We ran r2SCAN on an O atom (bonded to 1 In, 1 Ga and 1 Zn; to 2 In and 1 Zn without the defect; 1.66 Å from the defect) at an O vacancy (charge +2; the missing O was bonded to 1 In, 1 Ga and 1 Zn; nearest metals Ga at 2.1 Å, In at 2.4 Å, Zn at 2.4 Å, Zn at 2.8 Å and In at 3.2 Å) in low-density amorphous InGaZnO₄ (5.24 g/cm³) (remark: not checked against measurements; a learned potential made the glass; without the cell's charged background, about 0.2 eV higher per unit of positive charge; with the core hole its sign may differ) and found that its initial-state O 1s binding-energy shift (relative to its element's mean in the defect-free film) is 0.00 eV and its initial-state O 1s binding-energy shift (relative to the same atom without the defect) is 0.18 eV.